DFT results

CaAuSi in P6$_{3}$/mmc, no. 194 / r²SCAN / unscreened free-carrier plasma energy ħω_p 5.21 eV / minimum unscreened plasma energy over polarizations 3.32 eV / lowest-energy plasmon 3.41 eV / transparency bandwidth above the plasmon resonance 0.00 eV / plasmonic figure of merit −ε′/ε″ at 633 nm 0.77 / percentage of solar radiation absorbed by an opaque slab 42 %